{"compound": "Cu2O(100) with 5.6 bridging OH per nm² (a model of copper's native oxide), carrying the product of Ru(tmm)(CO)3 → Ru(tmm)(CO)2* + CO", "system": "H2 adsorbed, 1.43 nm² cell", "method": "r2SCAN+rVV10", "remark": "the precursor's own reaction is doubtful", "shortest distance from the molecule's H to the surface's Cu [Å]": 2.93, "net Bader charge of the adsorbed molecule [e]": 0.00}
{"compound": "InGaZnO4 (amorphous, quench rate = 270 K/ps)", "system": "O atom (bonded to 2 In and 1 Zn; 3.69 Å from the defect) at an O vacancy (charge 0; the missing O was bonded to 2 In and 1 Ga; nearest metals In at 1.0 Å, In at 2.2 Å, Ga at 2.9 Å, Ga at 3.4 Å and Zn at 3.7 Å)", "method": "HSE06 on r2SCAN geometries", "remark": "such values missed their lab check; a learned potential made the glass; the structure isn't a minimum in HSE06", "quadrupole coupling C_Q of ¹⁷O [MHz]": 5.74}
{"compound": "adsorbate-free Cu (111) facet", "system": "C atom (bonded to 3 H and Al; one of 2 alike) of intact adsorbed AlMe3, coverage 1.14 per nm²", "method": "r2SCAN on r2SCAN+rVV10 geometries", "Bader charge of C (ground state) [e]": -0.70, "Bader charge of C (with the core hole, counting its charge) [e]": -1.37, "adsorbate's gain of Bader electrons with the core hole (which overstates the charge transfer)": 0.45}
{"compound": "amorphous phase of In-Ga-Zn-O with 3:2:1 cation stoichiometry", "system": "O atom (neighbours Ga at 1.84 Å (which has 4 O), Zn at 1.96 Å (4 O), In at 2.04 Å (4 O); 2.72 Å from the defect) at an O vacancy (charge +2; the missing O was bonded to 2 In and 1 Zn; nearest metals In at 2.3 Å, In at 2.6 Å, Zn at 2.8 Å, Ga at 2.9 Å and Ga at 3.4 Å)", "method": "r2SCAN", "remark": "such values missed their lab check; a learned potential made the glass", "quadrupole coupling C_Q of ¹⁷O [MHz]": 4.27, "field-gradient asymmetry η": 0.57}
{"compound": "Si substituting for W at the (103)[010] symmetric tilt grain boundary in C11b WSi2", "system": "substituting for W 2.0 Å from the boundary plane, one antisite atom per 1.00 nm²", "method": "r2SCAN", "remark": "not checked against measurements", "segregation energy from a substitutional site in bulk WSi2 (negative if bound) [eV]": -1.56}
{"compound": "substitutional nitrogen impurity (N_O) in amorphous In-Ga-Zn-O of composition In:Ga:Zn = 5:1:3", "system": "charge 0, with N bonded to Ga at 1.90 Å, In at 2.15 Å, In at 2.17 Å, In at 2.42 Å", "method": "r2SCAN", "remark": "a learned potential made the glass", "Bader charge of that N [e]": -1.23}
{"compound": "bare (0001) surface of α-Al2O3", "system": "surface Al atom (bonded to 3 O, and to F of the adsorbate; 0.7 Å above the adsorbate-free surface's top heavy atom) beside reacted CF2 (split into CF (on Al and O) and F (on Al)), coverage 0.73 per nm²", "method": "HSE06 ΔSCF on r2SCAN+rVV10 geometries", "remark": "its lab check passed, but had no case like this; other products may be lower", "core-level Al 2p3/2 binding-energy shift (relative to the substrate's own line) [eV]": 0.45}
{"compound": "amorphous HfO2 with 6.7 OH per nm²", "system": "reaction [C4H10O3P]* + Ru(tmm)(CO)3 → [C4H10O3P]Ru(tmm)(CO)2* + CO (Ru(tmm)(CO)3 = tricarbonyl(trimethylenemethane)ruthenium) at a full inhibitor layer of butylphosphonic acid (bound by BuPO3H2 + OH* → PC4H10O3* + H2O; 3.3 per nm²), less one molecule per cell,, 1.19 nm² cell", "method": "ωB97M-V//r2SCAN+rVV10", "remark": "not checked against measurements; one patch of a glass that a learned potential made; the separated products may be too high", "reaction energy (from the separated reactants to the separated products) [eV]": 0.47}